Calculated properties

Sr2IrPtC2 (No. 47); GGA-PBEsol; DOS within ~0.4 eV of EF: 0.408 states/eV per atom; highest Γ-point phonon frequency of the simulation cell: 978.6 cm-1
Co4SiGe (Imma); HSE06 hybrid DFT; DOS within ~0.4 eV of EF: 0.271 states/eV per atom; spin polarisation of the electronic states near the Fermi level: 18.97 %; maximum spin magnetic moment on a single atom: 2.054 Bohr magnetons
dimanganese boride (Mn2B) (No. 140); DFT-LDA; DOS within ~0.4 eV of EF: 0.987 states/eV per atom
BaTl2Te4 (No. 66); GGA-PBEsol; DOS within ~0.4 eV of EF: 0.171 states/eV per atom
Sn4Te4SeS (No. 10); r2SCAN meta-GGA; DOS within ~0.4 eV of EF: 0.420 states/eV per atom
cubic titanium trialuminide; HSE06 hybrid DFT; DOS within ~0.4 eV of EF: 0.424 states/eV per atom
CrMo2Os6Si3 (Immm); GGA-PBEsol; DOS within ~0.4 eV of EF: 0.880 states/eV per atom; shear modulus (VRH average): 76.07 GPa; polycrystalline Young's modulus (Hill): 211.1 GPa; Poisson's ratio (Voigt–Reuss–Hill average): 0.387; polycrystalline P-wave velocity: 5.249 km/s; shear sound speed (polycrystalline): 2.250 km/s
V4Si3GeS4 (I-42m); SCAN; DOS within ~0.4 eV of EF: 0.543 states/eV per atom
Sr4IrAu (No. 123); DFT-LDA; DOS within ~0.4 eV of EF: 0.372 states/eV per atom
W3VSi2C6 (No. 156); r2SCAN meta-GGA; DOS within ~0.4 eV of EF: 0.475 states/eV per atom
Zr2Cu4Si3Ge (No. 38); r²SCAN+SOC (remark: doubtful); DOS within ~0.4 eV of EF: 0.251 states/eV per atom
Sr4PN3 (Cm); GGA-PBEsol; DOS within ~0.4 eV of EF: 0.553 states/eV per atom; shear modulus (VRH average): 21.15 GPa; polycrystalline Young's modulus (Hill): 52.54 GPa; highest Γ-point phonon frequency of the simulation cell: 1520 cm-1; Poisson's ratio (Voigt–Reuss–Hill average): 0.242; polycrystalline P-wave velocity: 4.099 km/s
L12 CrNi3; rev-vdW-DF2; DOS within ~0.4 eV of EF: 1.272 states/eV per atom; spin polarisation of the electronic states near the Fermi level: 64.25 %; maximum spin magnetic moment on a single atom: 2.146 Bohr magnetons
Co3NiSi2 (P-4m2); GGA-PBEsol; DOS within ~0.4 eV of EF: 1.116 states/eV per atom; highest Γ-point phonon frequency of the simulation cell: 431.4 cm-1
HfMn2Cu2Zn (No. 44); PBEsol+SOC; DOS within ~0.4 eV of EF: 0.848 states/eV per atom
Cr3WSb8 (P422), -3.6% biaxial strain in the (110) plane, other dimensions held; optPBE-vdW; DOS within ~0.4 eV of EF: 0.667 states/eV per atom; spin polarisation of the electronic states near the Fermi level: 23.50 %; maximum spin magnetic moment on a single atom: 2.699 Bohr magnetons; E(ε) − E(0): 38.03 meV per atom; mean biaxial stress (tension positive): -8.459 GPa